amorphous SiO2 with 4.1 OH per nm², bis(cyclopentadienyl)dihydridomolybdenum adsorbed on a full inhibitor layer of bis(dimethylamino)dimethylsilane (bound by SiMe2(NMe2)2 + H* → SiC4H12N* + C2H7N; 2.1 per nm²), 1.45 nm² cell by rev-vdW-DF2//r²SCAN+rVV10 (remark: not checked against measurements; one patch of a glass that a learned potential made; the slab has a lower form) → molecular E_ads, negative for exothermic adsorption -0.77 eV